First-principles data

compound; space group; theory; result
Ba₂SnTe₅; Pnma; r²SCAN+rVV10; "mean energy of the filled tellurium 5s states measured from the Fermi level -11.52 eV; per-atom electron population of the occupied Te(5p) states 4.7; mean energy of the filled tellurium 5p states measured from the Fermi level -2.95 eV"
Bi₆La₅Sr; C2/m; r²SCAN+rVV10; mean energy of the filled bismuth 6p states measured from the Fermi level -1.20 eV
C₂Gd₂Re; Pnma; r2SCAN meta-GGA; mean energy of the filled carbon 2p states measured from the Fermi level -3.36 eV
S₃Se₂Sn₆Te; C2/m; r²SCAN+rVV10; "mean energy of the filled tellurium 5p states measured from the Fermi level -3.20 eV; per-atom electron population of the occupied Se(4p) states 4.5; mean energy of the filled selenium 4p states measured from the Fermi level -3.56 eV; per-atom electron population of the occupied S(3p) states 4.6; mean energy of the filled sulfur 3p states measured from the Fermi level -3.86 eV"
LiNpS₄Ti; Imma; r2SCAN meta-GGA; mean energy of the filled sulfur 3p states measured from the Fermi level -3.32 eV
As₂InTe₃Y₆; C2/m; r²SCAN+rVV10; mean energy of the filled tellurium 5p states measured from the Fermi level -4.06 eV
AuGeTe; P1; r²SCAN+rVV10; "mean energy of the filled tellurium 5s states measured from the Fermi level -12.02 eV; per-atom electron population of the occupied Te(5p) states 4.3; mean energy of the filled tellurium 5p states measured from the Fermi level -3.64 eV"
Ag₃GeS₂Se₂; C2; r2SCAN meta-GGA; "mean energy of the filled selenium 4p states measured from the Fermi level -2.70 eV; per-atom electron population of the occupied S(3p) states 4.7; mean energy of the filled sulfur 3p states measured from the Fermi level -3.16 eV"
K3Ce2VS6; C2/m; r²SCAN+rVV10; "mean energy of the filled vanadium 3d states measured from the Fermi level -1.31 eV; per-atom electron population of the occupied S(3p) states 4.8; mean energy of the filled sulfur 3p states measured from the Fermi level -2.93 eV"
Sb₅Y₃Zr; P6₃/mcm; r²SCAN+rVV10; mean energy of the filled antimony 5p states measured from the Fermi level -2.76 eV
SbSe₂TeY₄; P2/m; r²SCAN+rVV10; "mean energy of the filled tellurium 5s states measured from the Fermi level -12.76 eV; per-atom electron population of the occupied Te(5p) states 4.6; mean energy of the filled tellurium 5p states measured from the Fermi level -4.37 eV; per-atom electron population of the occupied Se(4p) states 4.6; mean energy of the filled selenium 4p states measured from the Fermi level -5.27 eV"
PdSbSe₃; P2₁/m; r²SCAN+rVV10; mean energy of the filled selenium 4p states measured from the Fermi level -3.60 eV
As₃CuGe₂; Cc; r2SCAN meta-GGA; "mean energy of the filled arsenic 4s states measured from the Fermi level -11.69 eV; per-atom electron population of the occupied As(4p) states 3.6; mean energy of the filled arsenic 4p states measured from the Fermi level -3.96 eV"
CeCoCsSe₃; Cmcm; r²SCAN+rVV10; "mean energy of the filled cobalt 3d states measured from the Fermi level -2.87 eV; per-atom electron population of the occupied Se(4p) states 4.7; mean energy of the filled selenium 4p states measured from the Fermi level -2.76 eV"
AsLa₄P₂Te; P2/m; r²SCAN+rVV10; "mean energy of the filled arsenic 4p states measured from the Fermi level -2.14 eV; per-atom electron population of the occupied P(3p) states 3.8; mean energy of the filled phosphorus 3p states measured from the Fermi level -2.44 eV; per-atom electron population of the occupied Te(5s) states 1.6; mean energy of the filled tellurium 5s states measured from the Fermi level -11.82 eV; per-atom electron population of the occupied Te(5p) states 4.4"
As₃PTe₄Y₈; R3̄m; r²SCAN+rVV10; "mean energy of the filled phosphorus 3p states measured from the Fermi level -3.44 eV; per-atom electron population of the occupied Te(5s) states 1.6; mean energy of the filled tellurium 5s states measured from the Fermi level -12.45 eV; per-atom electron population of the occupied Te(5p) states 4.6; mean energy of the filled tellurium 5p states measured from the Fermi level -4.07 eV"
Cr₃Se₆Tl₂; C2/m; r2SCAN meta-GGA; mean energy of the filled selenium 4p states measured from the Fermi level -2.66 eV
NiPuS₃Sr; Cmcm; r2SCAN meta-GGA; mean energy of the filled sulfur 3p states measured from the Fermi level -3.90 eV
AgInSe₂; R3̄m; r2SCAN meta-GGA; mean energy of the filled selenium 4p states measured from the Fermi level -2.72 eV
GeLa₂Ni₄P₃; P4mm; r2SCAN meta-GGA; "mean energy of the filled germanium 4s states measured from the Fermi level -9.13 eV; per-atom electron population of the occupied Ge(4p) states 2.9; mean energy of the filled germanium 4p states measured from the Fermi level -3.50 eV; per-atom electron population of the occupied P(3p) states 3.7; mean energy of the filled phosphorus 3p states measured from the Fermi level -4.46 eV"
C₂Cr₂La; Fddd; r2SCAN meta-GGA; mean energy of the filled carbon 2p states measured from the Fermi level -3.54 eV
AsScTeY; R3m; r²SCAN+rVV10; "mean energy of the filled arsenic 4p states measured from the Fermi level -3.17 eV; per-atom electron population of the occupied Te(5s) states 1.7; mean energy of the filled tellurium 5s states measured from the Fermi level -12.03 eV; per-atom electron population of the occupied Te(5p) states 4.6; mean energy of the filled tellurium 5p states measured from the Fermi level -3.65 eV"
CGeZr₂ MAX phase; -; r2SCAN meta-GGA; mean energy of the filled carbon 2p states measured from the Fermi level -3.32 eV
ScSnTe; P4/nmm; r²SCAN+rVV10; "mean energy of the filled tellurium 5s states measured from the Fermi level -11.25 eV; per-atom electron population of the occupied Te(5p) states 4.5; mean energy of the filled tellurium 5p states measured from the Fermi level -2.88 eV"
InBi; P63mc; r²SCAN+rVV10; mean energy of the filled bismuth 6p states measured from the Fermi level -2.54 eV
Eu₂IP; R3̄m; r²SCAN+rVV10; mean energy of the filled iodine 5p states measured from the Fermi level -5.15 eV
BiHfTe; R3̄m; r²SCAN+rVV10; "mean energy of the filled tellurium 5s states measured from the Fermi level -11.26 eV; per-atom electron population of the occupied Te(5p) states 4.3; mean energy of the filled tellurium 5p states measured from the Fermi level -2.87 eV"
EuBi2; Cmcm; r²SCAN+rVV10; mean energy of the filled bismuth 6p states measured from the Fermi level -2.54 eV
NiS₃U; Pnma; r2SCAN meta-GGA; mean energy of the filled sulfur 3p states measured from the Fermi level -3.71 eV
GeLa₄S₃; R3̄m; r²SCAN+rVV10; "mean energy of the filled germanium 4p states measured from the Fermi level -1.05 eV; per-atom electron population of the occupied S(3p) states 4.6; mean energy of the filled sulfur 3p states measured from the Fermi level -4.40 eV"
Pu₃Rb₂Se₆; C2/m; r²SCAN+rVV10; mean energy of the filled selenium 4p states measured from the Fermi level -2.40 eV
BaBi₃In; Pmn2₁; r²SCAN+rVV10; "mean energy of the filled bismuth 6s states measured from the Fermi level -10.97 eV; per-atom electron population of the occupied Bi(6p) states 3.5; mean energy of the filled bismuth 6p states measured from the Fermi level -2.61 eV"